When Ti substituting for Nb in Nb2Ru6B [Fm-3m] (1 in 8) is calculated with HSE06 hybrid DFT (remark: doubtful: the average over energy may be far from the value at the Fermi level itself, and can even change the other way), the density of states within about 0.4 eV of the Fermi energy is 0.408 states/eV per atom.
We ran DFT (PBEsol) on Al_Ge (4-fold site) in Ca₂Ir₄CuGe₃ [C222] (1 in every 9 substituted) and found that its density of states within about 0.4 eV of the Fermi energy is 0.390 states/eV per atom.
We ran r²SCAN+SOC on neutral V_Sc in ScIn₂S₄ [Imma] (calculated in a cell of 28 atoms) and found that its density of states within about 0.4 eV of the Fermi energy is 0.190 states/eV per atom.
We ran r2SCAN meta-GGA on Sn_Hf (10-fold site) in Hf₃Te₂ [I4/mmm] (1 in every 15 substituted) and found that its density of states within about 0.4 eV of the Fermi energy is 0.472 states/eV per atom.
When Hg substituting for In (site 1 of 3) in In6GaSb7 [C2/m] (1 in 18) is calculated with DFT-LDA, the density of states within about 0.4 eV of the Fermi energy is 0.579 states/eV per atom.
When Co₂Pt₂NiRh₂ [Pm] is calculated with r2SCAN meta-GGA, the density of states within about 0.4 eV of the Fermi energy is 1.085 states/eV per atom, the degree of spin polarisation around E_F is -37.52 % and the maximum site-projected spin moment is 2.086 μB.
We ran HSE06 hybrid DFT on AgSn4Sb5 [I4/mmm] and found that its density of states within about 0.4 eV of the Fermi energy is 0.425 states/eV per atom.
When As_Ge (next to 2 Ge and 2 Si) in SiGe [R3] (1 in every 16 substituted) is calculated with DFT (PBEsol), the density of states within about 0.4 eV of the Fermi energy is 0.241 states/eV per atom.
When Zr_Sc in LaScZn₄ [F4̄3m] (1 in every 4 substituted) is calculated with DFT-LDA, the density of states within about 0.4 eV of the Fermi energy is 0.740 states/eV per atom.
When Sn_Al in LaRhAl₄Si₂ [P4/mmm] (1 in every 16 substituted) is calculated with HSEsol, the density of states within about 0.4 eV of the Fermi energy is 0.236 states/eV per atom.
We ran MS0 on HfV₃Ga₂N₂ [P3m1] and found that its density of states within about 0.4 eV of the Fermi energy is 0.623 states/eV per atom.
We ran DFT-LDA on 6R-tantalum diselenide and found that its density of states within about 0.4 eV of the Fermi energy is 0.559 states/eV per atom.
We ran DFT (PBEsol) on Sc₃RhAl₃Si₂ [P6̄2m] and found that its density of states within about 0.4 eV of the Fermi energy is 0.361 states/eV per atom.
When La_Sc in Sc₂TiRh₅B₂ [P4/mbm] (1 in every 8 substituted) is calculated with HSE06 hybrid DFT, the density of states within about 0.4 eV of the Fermi energy is 0.202 states/eV per atom.
We ran r2SCAN meta-GGA on CoPdNi4 [Cmmm] (remark: doubtful: the cell isn't fully relaxed) and found that its density of states within about 0.4 eV of the Fermi energy is 1.075 states/eV per atom, its degree of spin polarisation around E_F is -74.78 % and its maximum site-projected spin moment is 2.114 μB.
When neutral V_Rh in ScRhCu₂ [P4/mmm] (calculated in a cell of 32 atoms) is calculated with HSE12s, the density of states within about 0.4 eV of the Fermi energy is 0.270 states/eV per atom.
We ran r2SCAN meta-GGA on the (010) surface of SrPt₂As₂ [P2₁/c] (d_slab = 8.9 Å) (remark: doubtful: the cells may differ in a second way, such as a distortion that only some of them made, so their differences needn't come from the stated change) and found that its density of states within about 0.4 eV of the Fermi energy is 0.428 states/eV per atom.
We ran HSE06 hybrid DFT on a vanadium-on-Ti substitution in TiMo₃Si₂C₆ [P3m1] (1 in every 4 substituted) and found that its density of states within about 0.4 eV of the Fermi energy is 0.294 states/eV per atom.
We ran HSE06 hybrid DFT on Sn₂Ge₃C [Cm] and found that its density of states within about 0.4 eV of the Fermi energy is 0.107 states/eV per atom.
We ran HISS on CaScCu₂Ga₂ [P3̄m1] and found that its density of states within about 0.4 eV of the Fermi energy is 0.336 states/eV per atom.
When Au₄Ag₂Sn₃ [C2/m] is calculated with r²SCAN+SOC, the density of states within about 0.4 eV of the Fermi energy is 0.300 states/eV per atom.
We ran rMS-RPBEl on Al₂W₅ [R3̄m] and found that its density of states within about 0.4 eV of the Fermi energy is 0.713 states/eV per atom.
When Sn_Mg in MgYZn₄ [P6/mmm] (1 in every 6 substituted) is calculated with HSE06 hybrid DFT (remark: doubtful: it relaxed to a cell whose proportions differ from the given one's by over 8%), the density of states within about 0.4 eV of the Fermi energy is 0.350 states/eV per atom.
We ran r2SCAN meta-GGA on Pt₂AuTe₃ [P3̄m1] and found that its density of states within about 0.4 eV of the Fermi energy is 0.367 states/eV per atom.
We ran LDA (VWN) on YRh₂Sn [I4/mmm] and found that its density of states within about 0.4 eV of the Fermi energy is 0.490 states/eV per atom.
We ran r²SCAN-L on TaNb₂SiC₄ [P3m1] and found that its density of states within about 0.4 eV of the Fermi energy is 0.419 states/eV per atom.
We ran r2SCAN meta-GGA on Ge substituting for Sn in Ag7Sn [Fm-3m] (1 in 4) (remark: doubtful) and found that its density of states within about 0.4 eV of the Fermi energy is 0.282 states/eV per atom.
We ran r2SCAN meta-GGA on Cl substituting for C in Hf3CSb [Cmcm] (1 in 6) and found that its density of states within about 0.4 eV of the Fermi energy is 0.378 states/eV per atom.
We ran r2SCAN meta-GGA on Cr3W [C2/m] and found that its density of states within about 0.4 eV of the Fermi energy is 0.666 states/eV per atom.
We ran HSE06 hybrid DFT on neutral V_Sc (site 1 of 7) in Sc₁₄HfTi [Amm2] (calculated in a cell of 32 atoms) and found that its density of states within about 0.4 eV of the Fermi energy is 1.162 states/eV per atom.
We ran DFT (PBEsol) on Nb₅Ir₄Rh [P4/mmm] and found that its density of states within about 0.4 eV of the Fermi energy is 0.805 states/eV per atom.
We ran DFT (PBEsol) on Mg2La2Bi2O [I4/mmm] and found that its density of states within about 0.4 eV of the Fermi energy is 0.469 states/eV per atom.